First-principles data

[r2SCAN+rVV10] PtI2Cl2 (space group Cmmm): average volume per atom = 28 Å³/atom
[r2SCAN+rVV10] MnHo6Te2 (space group P-62m) (remark: 4f moments left out): d ln μ/d ln V of the magnetic moment μ = 0.50, inverse volume compressibility = 60.6 GPa
[r2SCAN] ZnRu5Zr6 (space group Immm): mean atoms-in-molecules (AIM) charge on Zr = 1.51 e, mean atoms-in-molecules (AIM) charge on Ru = -1.66 e, mean atoms-in-molecules (AIM) charge on Zn = -0.73 e
[r2SCAN] SnPtPdMg (space group F-43m): bulk modulus B0 = 140 GPa
[r2SCAN] InBi2TlO6 (space group R3): number of 6s electrons per thallium atom in filled states = 0.8, centroid of the occupied Tl 6s PDOS (E_VBM = 0) = -5.57 eV, number of 6p electrons per thallium atom in filled states = 0.8, centroid of the occupied Tl 6p PDOS (E_VBM = 0) = -3.21 eV, number of 6s electrons per bismuth atom in filled states = 1.7, centroid of the occupied Bi 6s PDOS (E_VBM = 0) = -8.05 eV
[r2SCAN] SrAg2As2 (space group P4/nmm): enthalpy of formation = -0.5 eV per atom
[r2SCAN+rVV10 shifted to the HSE06 gap] CaBa3P2Br2 (space group Cm): theoretical onset–gap separation (E_onset − E_gap) = 0.06 eV, absorption threshold for vertical transitions at α = 10 μm⁻¹ = 2.57 eV, coefficient of direct absorption for 589 nm light = 2.5 per μm, photovoltaic efficiency limit of a 0.5 μm film from direct optical transitions = 21.4 %
[r2SCAN] Al2Ir2Mn2TaZr (space group P-4m2): enthalpy of formation = -0.6 eV per atom
[r2SCAN] Al2ZnAu8 (space group P-1): number of 5d electrons per gold atom in filled states = 9.7, occupied Au 5d band center relative to the Fermi level = -4.92 eV, number of 3d electrons per zinc atom in filled states = 10, occupied Zn 3d band center relative to the Fermi level = -7.67 eV, number of 3p electrons per aluminum atom in filled states = 2.6, occupied Al 3p band center relative to the Fermi level = -4.37 eV
[r2SCAN+rVV10] C17H16N2S (space group P-1): CBM effective mass = 4.40 m0
[r2SCAN] Ga12NiY2 (space group P4/nbm): plasma frequency = 3.97 eV, rms electron group velocity at EF = 7.09 ×10⁵ m/s, bulk resistivity × electron mean free path = 25.5 ×10⁻¹⁶ Ω m², minimum plasma frequency = 2.43 eV, maximum plasma energy ħω_p = 4.55 eV, figure of merit ρλ along the optimal transport axis = 20.1 ×10⁻¹⁶ Ω m²
[r2SCAN+rVV10] Cs2PaNpSe4 (space group P2/m): number of 5f electrons per neptunium atom in filled states = 4.2, occupied Np 5f band center relative to the Fermi level = -1.36 eV, number of 4p electrons per selenium atom in filled states = 4.7, occupied Se 4p band center relative to the Fermi level = -3.71 eV